Calculated properties

According to linear response in r2SCAN, rhombohedral CaN2Ta (R-3m) has an electron-phonon coupling constant λ (r2SCAN) of 1.22.

At the linear response in r2SCAN level, hexagonal AlCHfTa (P6_3mc) shows an electron-phonon coupling constant λ (r2SCAN) of 0.27.